Hf4Co2In3Ga2 (P2/m) by DFT-r2SCAN → Hf 5d electron count per atom (filled states) 3.1, hafnium 5d band centre (filled states only, Fermi level at zero) -2.44 eV, Co 3d electron count per atom (filled states) 7.8, cobalt 3d band centre (filled states only, Fermi level at zero) -2.26 eV, In 5s electron count per atom (filled states) 1.0, indium 5s band centre (filled states only, Fermi level at zero) -6.04 eV